[r²SCAN ΔSCF] Ge, O_Ge, at the measured lattice, charge -2, atom: Ge with 4 Ge at 2.48 to 3.19 Å and 1 O at 3.01 Å, 2.0 Å from the defect (remark: such values missed their lab check; one k-point can split like atoms by about 0.3 eV): initial-state part of the Ge 2p shift (relative to the perfect crystal) = -1.17 eV, final-state (screening) part of the Ge 2p shift (relative to the perfect crystal) = -0.01 eV